At the transition-state theory on rev-vdW-DF2//r²SCAN+rVV10 (no better than guessing on published processes) level, the initial uptake of bis(cyclopentadienyl)cobalt after the inhibitor (dimethylamino)trimethylsilane (100 Pa; a layer with a one-molecule gap in each cell wherever it stays) on clean cobalt (0001) versus OH-terminated amorphous SiO2 (4.1 OH/nm²) (precursor supplied at 10 Pa) (remark: this method missed its lab check on sticking probabilities; first steps on ideal surfaces, not a film's selectivity; one patch of a glass that a learned potential made; the slab has a lower form; this approach missed its lab check on selectivity; uptake on Co(0001) may be too high; uptake on SiO2 may be too high) shows a base-10 logarithm of the uptake rate on Co(0001) relative to SiO2 at 150 °C of 17.0 and a base-10 logarithm of the uptake rate on Co(0001) relative to SiO2 at 250 °C of 14.8.